{"compound": "Al2 Pt1 Zn1", "space_group": "Cmcm, No. 63", "method": "r2SCAN meta-GGA", "quadrupole coupling size (Al) [MHz]": 5.55, "highest NQR line (Al) [MHz]": 1.49}
{"compound": "Cu1 Na1 Sb1 Te3", "space_group": "P21/m, No. 11", "method": "r2SCAN+rVV10", "quadrupole coupling size (Cu) [MHz]": 12.5, "highest NQR line (Cu) [MHz]": 6.37, "field gradient Vzz (Sb) [×10²¹ V/m²]": 3.64, "field gradient's asymmetry (Sb)": 0.25, "quadrupole coupling size (Sb) [MHz]": 47.8, "highest NQR line (Sb) [MHz]": 14.2}
{"compound": "Ni4 Sc1 Zn8", "space_group": "I4/mmm, No. 139", "method": "r2SCAN meta-GGA", "quadrupole coupling size (Ni) [MHz]": 10.2, "highest NQR line (Ni) [MHz]": 5.11}
{"compound": "As1 Ge3 Sc8 Te4", "space_group": "R-3m, No. 166", "method": "r2SCAN meta-GGA", "quadrupole coupling size (As) [MHz]": 1.49, "highest NQR line (As) [MHz]": 0.744}
{"compound": "hexagonal holmium trihydroxide", "method": "r2SCAN meta-GGA", "quadrupole coupling size (H) [MHz]": 0.311, "highest NQR line (H) [MHz]": 0.234}
{"compound": "Y3Zn2In", "space_group": "P4/mmm", "method": "r2SCAN meta-GGA", "quadrupole coupling size (In) [MHz]": 174, "highest NQR line (In) [MHz]": 29.0}
{"compound": "Eu1 K5 P4 Ta1", "space_group": "Cc, No. 9", "method": "r2SCAN+rVV10", "quadrupole coupling size (Ta) [MHz]": 345, "highest NQR line (Ta) [MHz]": 68.2}
{"compound": "aluminium monosulfide", "space_group": "R-3m, No. 166", "method": "r2SCAN+rVV10", "quadrupole coupling size (S) [MHz]": 7.85, "highest NQR line (S) [MHz]": 3.93}